MgInGaF6(11-20) surface [P312, trigonal], F termination above F and F, from the bulk band edges by hybrid DFT (HSE06) -> valence band maximum below the vacuum level 6.98 eV
Bi3GaS6(110) surface [Cmc21, orthorhombic], S termination above Bi, from the bulk band edges by hybrid DFT (HSE06) -> valence band maximum below the vacuum level 6.36 eV
rock-salt BaTe [Fm-3m], (100) surface, ending in BaTe over BaTe, from the bulk band edges by r2SCAN+rVV10 -> valence band maximum below the vacuum level 4.58 eV; vs experiment: BaTe (cubic, Fm-3m): ionisation energy = 4.8 eV (298 K, photoelectric threshold)
ordered ZnSn0.5Si0.5As2 [I-4, tetragonal], Vac_{As} center, growth conditions most conducive to defect formation by r2SCAN with HSE06 band edges (remark: further charges may be stable) -> ΔHf (EF = E_VBM + Eg/2) 1.83 eV
EuBi2O4Br [P4/mmm], (114) surface, ending in BiO2 over EuBr, from the bulk band edges by hybrid DFT (HSE06) -> valence band maximum below the vacuum level 6.05 eV
Na2Ga2GeO6 [C2/m, monoclinic], vanadium at the gallium position by hybrid DFT (HSE06) -> ε(+2/+1) − Ev 0.84 eV, Ec − ε(+2/+1) 4.31 eV, ε(+1/0) − Ev 2.27 eV, Ec − ε(+1/0) 2.88 eV, ε(0/-1) − Ev 4.65 eV, Ec − ε(0/-1) 0.50 eV
Sr2ZnWO6 [P21/c, monoclinic], Zn_{W} center by r2SCAN with HSE06 band edges (remark: further charges may be stable; The perfect crystal gains by a distortion that a defect or a carrier set off in another calculation, so it is probably unstable at 0 K, and these numbers are for the undistorted form) -> ε(-2/-3) − Ev 2.35 eV, Ec − ε(-2/-3) 2.23 eV, ε(-3/-4) − Ev 2.61 eV, Ec − ε(-3/-4) 1.98 eV
pyrite-type MnTe2, Mn and Te on each other's sites, charge: 0 by r2SCAN+rVV10 (remark: ends as another defect, in which an exchanged atom lies far from the site that it was given) -> formation energy of a close antisite pair 3.98 eV
baddeleyite-type HfO2, migration of the oxygen vacancy, ion charge: -2, path: the easiest by r2SCAN on a learned potential's paths -> migration energy ΔEm 0.78 eV
Ca2PdAl3(0001) surface [P63/mmc, hexagonal], half a plane of Pd termination above Ca by DFT (r2SCAN) -> vertical relaxation of surface palladium (negative towards the centre of the slab) -0.44 Å
LuYO2(O2) [Cm, monoclinic], Cl_{O} center, 2a site at (0.59, 0, 0.78) by DD-RSH-CAM -> ε(+1/0) − Ev 3.20 eV, Ec − ε(+1/0) 4.22 eV, ε(0/-1) − Ev 3.85 eV, Ec − ε(0/-1) 3.56 eV
rhombohedral LaAlO3 [R-3c, rhombohedral], Sr_{La}–Sr_{La} complex by hybrid DFT (HSE06) (remark: the host may rearrange around Sr_La–Sr_La(+1)) -> net magnetic moment of the defect with charge +1 1 Bohr magnetons
Y3ScAl4(101) surface [P4/mmm, tetragonal], Al termination above Y and Al and, on the other side, Y termination above Al and Sc by DFT (r2SCAN) -> averaged surface energy E_surf 1.45 J/m^2, mean tensile surface stress τ (in-plane average) 0.9 N/m
Cu6Zn3As4S12 [R3, rhombohedral], Li_{Zn} center, growth conditions most conducive to defect formation by r2SCAN with HSE06 band edges -> formation energy in the 0 charge state with the Fermi level at the valence band maximum 0.16 eV, formation energy in the -1 charge state with the Fermi level at the valence band maximum 0.23 eV
ordered ZnSnAs1.5P0.5 [C2, monoclinic], Al_{Zn} center, growth conditions most conducive to defect formation by r2SCAN+rVV10 with HSE06 band edges -> formation energy in the +1 charge state with the Fermi level at the valence band maximum -0.18 eV, formation energy in the 0 charge state with the Fermi level at the valence band maximum 0.78 eV
TlAlSiO4 [Pnma, orthorhombic], Pb_{Tl} center by r2SCAN with HSE06 band edges (remark: further charges may be stable) -> zero-phonon energy for hole capture at a centre of charge 0 3.66 eV, E_rel (h⁺ capture at q = 0) 1.28 eV, mean energy of the phonons coupled to hole capture by a centre of charge 0 37 meV, classical barrier for nonradiative hole capture in charge state 0 1.10 eV, free-to-bound emission peak (radiative hole capture, initial q = 0) 2.38 eV, 300 K emission peak width (FWHM) for capture of a VBM hole by the 0 charge state 0.65 eV